P2-NaCoO2 (P63/mmc) was studied in DSH, where its theoretical smallest direct gap equals 5.793 eV.
Within r2SCAN+rVV10, Pt2Se3 (R-3m) is found to have a formation energy of -0.24 eV per atom.